lanthanum rhodium palladium arsenide (La2Rh4PdAs3) [P-4m2, tetragonal] | r²SCAN | L* value 75 | CIELAB red-green coordinate a* 2 | CIE 1976 b* coordinate 3 | CIELAB chroma C* 4